Ta7Ni (Im-3m), +2.25% biaxial strain in the (110) plane, other dimensions held; GGA-PBEsol; D(E) averaged from about 0.2 eV below to about 0.2 eV above E_F 1.069 states/eV per atom; strain-induced change in total energy 22.56 meV atom⁻¹; avg. in-plane stress (+ = tension) 9.002 GPa
NaCuZrSe3 (Cmcm); SevenNet-0 (machine-learned potential); mean atomic volume 22.6 Å³ per atom
Pd2Zn3 (P-3m1), +3% biaxial strain in the (0001) plane; TM; calculated bandgap 0.00 eV
KRb5Cu2Br4 (C2/m), on the lattice of KRb5Au2Br4; LDA; electron band mass 0.64 m_e
Sr2HfPtO6 (C2/m), at 10 GPa; r²SCAN; lattice parameter a 9.668 Å; unit cell dimension b 5.550 Å; c lattice constant 5.654 Å; crystallographic density D_x 8.682 g/cc; average nearest-neighbor distance ⟨d_NN⟩ 2.085 Å
Ta3PdAu2Zn6 (Cmmm); r²SCAN; crystallographic density D_x 12.87 g/cc; average nearest-neighbor distance ⟨d_NN⟩ 2.723 Å; lattice parameter a 4.049 Å; unit cell dimension b 12.12 Å; c lattice constant 7.547 Å; ⟨d⟩ from the Pd site to its 12 NNs 2.751 Å
sigma-Ni2P2O7; HSE (remark: not the ground state); highest spin moment of any atom 1.771 μ_B
Ba2SiO4 (P21/m); PBEsol+D3(BJ); electron band mass 0.45 m_e
Hf4VSSe9 (P3m1); rVV10; E_f -1.15 eV atom⁻¹
Zn3Hg5Se4Te4 (P3m1), Cm order with 50% unlike pairs; GGA-PBEsol; calculated bandgap 0.00 eV
CdOsBr6 (R-3); SevenNet-0 (machine-learned potential); bulk modulus 15 GPa
LiTiIrSn (F-43m); r²SCAN; directionally averaged hole effective mass (harmonic mean) 0.774 m_e; Hill-averaged shear modulus G_H 73.92 GPa; aggregate Young's modulus Y (VRH) 191.5 GPa; single-crystal elastic constant C11 218.7 GPa; single-crystal elastic constant C12 124.9 GPa